Task: estimate the r²SCAN result for a Pt dopant on an Al site (6-fold site) in sillimanite (Al$_2$SiO$_5$) (1 in 8).
Answer: total spin magnetic moment of the cell 1 Bohr magnetons and maximum local spin moment 0.603 Bohr magnetons

Task: estimate the r²SCAN+SOC result for a neutral vacant Sc site (next to 1 Au, 3 S and 2 Se) in AuSc$_4$SeS$_2$ in P2/m (32-atom cell).
Answer: density of electronic states g(E) within roughly 0.4 eV on either side of the Fermi level 0.525 states/eV per atom

Q: What does r²SCAN+D4 give for neutral antisite As on the In sublattice (site 1 of 2) in Ga$_2$InN$_2$As in P3m1 (48-atom cell)?
A: The calculated gap between the highest occupied and lowest unoccupied levels is 0.000 eV.

Q: What does sX-LDA give for the (1 1 0) face of Nb$_2$Ca$_2$O$_7$ in C2/m (10.9 Å film)?
A: The conduction band minimum below the vacuum level is 2.54 eV.

Task: estimate the HSEsol result for the (11-20) face of BiSn$_3$LiTe$_5$ in R3m (4.4 Å film).
Answer: conduction band minimum below the vacuum level 3.58 eV

Task: estimate the r²SCAN result for Pd$_3$PtLa$_4$ in Pmm2.
Answer: density of electronic states g(E) within roughly 0.4 eV on either side of the Fermi level 0.737 states/eV per atom, Voigt–Reuss–Hill shear modulus 18.35 GPa, aggregate Young's modulus Y (VRH) 50.85 GPa, polycrystalline Poisson's ratio ν (Hill average) 0.386, longitudinal wave velocity of the polycrystalline aggregate 3.369 km/s and transverse sound velocity v$_t$ of the polycrystalline aggregate 1.452 km/s

Q: What does PBEsol+SOC give for a Ca dopant on a Gd site in InCu$_4$Gd in F-43m (1 in 4) (remark: doubtful)?
A: The total spin magnetic moment of the cell is 20.95 Bohr magnetons, the maximum local spin moment is 6.743 Bohr magnetons and the maximum magnitude of the site-projected orbital moment is 0.049 Bohr magnetons.

Q: What does r²SCAN give for the (0 0 1) face of Bi$_2$SnBa$_2$ in Immm (15.3 Å film)?
A: The specific surface energy is 0.71 J m-2.

Q: What does HSE give for a Ca dopant on a Mg site in Ga$_2$MgSe$_2$Te$_2$ in P1 (1 in 5) (remark: doubtful: it includes the strain energy of another functional's geometry)?
A: The substitution energy is -0.90 eV.

Task: estimate the r²SCAN+rVV10 result for a sheet of ScSbSe2Te in Cm (1 layer) (remark: doubtful).
Answer: IP 5.28 eV

Task: estimate the PET-MAD-S 1.6 (machine-learned potential) result for a neutral vacant Ir site in Al$_3$IrMg$_2$ in R-3m (24-atom cell, from the pure elements).
Answer: defect formation enthalpy ΔH$_f$ 2.98 eV

Q: What does EV93 give for the (110) surface of Sc5MnCu4 in P4/mmm (9.0 Å film)?
A: The calculated band-gap energy is 0.00 eV.